Q: What does DFT (LDA) give for an In-on-Mg substitution (In_{Mg}) (site 1 of 3) in Ag6YMg5 (P2/m, No. 10) (10% In-doped)?
A: The density of electronic states g(E) within roughly 0.4 eV on either side of the Fermi level is 0.343 states/eV per atom.

Q: What does TASK give for the (100) surface of Y4ScS4 (I4/m) (8.4 Å film)?
A: The density of electronic states g(E) within roughly 0.2 eV on either side of the Fermi level is 0.475 states/eV per atom.

Task: estimate the DFT-r2SCAN result for Na2AgPO4 (I-42m).
Answer: conduction-band effective mass 0.47 m0

Task: estimate the DFT-HSE06 result for the (001) surface of BaCrO4 (Cmcm) (15.9 Å film).
Answer: theoretical band gap Eg 4.0 eV
When bulk BaCrO4 (Pnma) is measured, the band gap is 2.63 eV.

Task: estimate the MACE-MPA-0+D3(BJ) (machine-learned potential) result for GaAlSb2O8 (Cm, No. 8).
Answer: isotropic aggregate VS 3.512 km/s and Debye temperature derived from elastic moduli 508.0 K

Q: What does PET-OMat-S (machine-learned potential) give for a vanadium-on-Mn substitution in Cu2Sb-type manganese aluminum germanide (sublattice concentration 1/8)?
A: The substitution energy E_sub is 0.2 eV.

Task: estimate the DFT-r2SCAN result for Ni substituting for Ru (next to 8 Ru and 4 Ti) in TiTaRu6 (P4/mmm) (1 in 24).
Answer: substitution energy E_sub 0.1 eV

Q: What does r²SCAN+rVV10 give for Ni2PdSc3 (P4/mmm, No. 123)?
A: The cell volume per atom is 16 Å³ per atom.

Q: What does DFT-HSE06 give for Al2Cs2As2O9 (P-1, No. 2)?
A: The theoretical largest energy gap near the Fermi level is 5.912 eV and the theoretical energy of the lowest unoccupied state relative to the highest occupied state is 5.912 eV.

Q: What does vdW-DF3-opt2 give for GaCsH4 (Pnma, No. 62) (remark: doubtful: it includes the strain energy of another functional's geometry)?
A: The E_form is -0.2 eV per atom.

Q: What does PET-OMAD-S (machine-learned potential) give for Si5Ge3C2 (Cm, No. 8)?
A: The E_form is 0.2 eV per atom.

Task: estimate the r²SCAN+D3(BJ)-ATM result for a Hg-on-Al substitution (Hg_{Al}) in AlBiO3 (P4mm, No. 99) (sublattice concentration 1/8) (remark: doubtful: the moment doesn't fit the electron count, so bands are partly filled on this k-mesh).
Answer: net magnetic moment of the simulation cell (spin only) 0.630 μ_B and highest spin moment of any atom 0.058 μ_B

Task: estimate the DFT-PBEsol result for the (10-10) surface of Mg4Rh2Ag3 (P-3m1) (11.5 Å film).
Answer: electron work function 4.1 eV

Q: What does AM05 give for langasite-type Ba3Ga3Si2NbO14?
A: The theoretical largest energy gap near the Fermi level is 3.501 eV and the theoretical energy of the lowest unoccupied state relative to the highest occupied state is 3.501 eV.

Q: What does AM05 give for Ga8P5As3 (P1)?
A: The theoretical largest energy gap near the Fermi level is 1.186 eV and the theoretical energy of the lowest unoccupied state relative to the highest occupied state is 1.186 eV.

Task: estimate the DFT-r2SCAN result for a neutral C interstitial (C_{i}) in Au3Ba2Si (Pmm2, No. 25) (24-atom host supercell).
Answer: largest displacement of a host atom 0.477 Å

Task: estimate the DFT-PBEsol result for a neutral Sc-on-Hf antisite in Sc2HfRu3 (P4/mmm) (24-atom cell).
Answer: density of electronic states g(E) within roughly 0.4 eV on either side of the Fermi level 0.782 states/eV per atom

Q: What does DFT-HSE06 give for an AlVO3(010) slab (P2_1/m, No. 11) (12.2 Å thick layer) (remark: not the ground state)?
A: The specific surface energy is 1.5 J m⁻².

Q: What does DFT-r2SCAN give for a Pb-on-Al substitution (Pb_{Al}) in AlInB4N6 (P3m1, No. 156) (sublattice concentration 1/4)?
A: The substitution energy E_sub is 9.8 eV.

Q: What does DFT-HSE06 give for a CuHfSiAs(100) slab (P4/nmm, No. 129) (3.6 Å thick layer)?
A: The density of electronic states g(E) within roughly 0.2 eV on either side of the Fermi level is 0.238 states/eV per atom.

Q: What does HSEsol give for a Ti2Se3(010) slab (P2_1/m, No. 11) (5.3 Å thick layer)?
A: The theoretical smallest direct gap is 0.867 eV.

Task: estimate the AM05 result for a Sn-on-Pb substitution (Sn_{Pb}) in pyrite-type plumbic oxide (sublattice concentration 1/16) (remark: doubtful: it includes the strain energy of another functional's geometry).
Answer: substitution energy E_sub -2.3 eV

Task: estimate the rVV10 result for a neutral Se-on-Te antisite (site 3 of 3) in Sb2SeTe2 (P-1) (30-atom cell, from the pure elements).
Answer: defect formation enthalpy ΔHf -0.3 eV

Task: estimate the HISS result for an YSr2SbO6(11-20) slab (R-3, No. 148) (8.8 Å thick layer).
Answer: theoretical band gap Eg 4.7 eV

Task: estimate the DFT-r2SCAN result for a sheet of VPtSe4.
Answer: lattice constant a 3.604 Å, lattice constant b 5.928 Å and out-of-plane distance between the outermost atoms 3.300 Å

Q: What does DFT-r2SCAN give for Pt4IrMg5 (P4/mmm, No. 123) (remark: doubtful)?
A: The density of electronic states g(E) within roughly 0.4 eV on either side of the Fermi level is 0.332 states/eV per atom.

Q: What does DFT-PBEsol give for SnAu2Sr2 (C2/m, No. 12)?
A: The density of electronic states g(E) within roughly 0.4 eV on either side of the Fermi level is 0.357 states/eV per atom.

Task: estimate the PET-OMat-S (machine-learned potential) result for a TiCeGe(001) slab (I4/mmm, No. 139) (7.9 Å thick layer).
Answer: specific surface energy 0.4 J m⁻²

Q: What does DFT-r2SCAN give for MnFe2Ni (P3m1)?
A: The total magnetic moment per atom is 2.5 μ_B/atom.

Q: What does DFT-PBEsol give for Cu substituting for Au in BaAu2Sn (R-3m) (1 in 16)?
A: The density of electronic states g(E) within roughly 0.4 eV on either side of the Fermi level is 0.453 states/eV per atom.

Task: estimate the DFT-HSE06 result for a NiRu3Mo2(11-20) slab (P3m1, No. 156) (4.1 Å thick layer) (remark: doubtful: it includes the strain energy of another functional's geometry).
Answer: specific surface energy 2.8 J m⁻²

Task: estimate the DFT-PBEsol result for an IrKSe2(11-20) slab (R-3m, No. 166) (9.7 Å thick layer).
Answer: specific surface energy 0.9 J m⁻²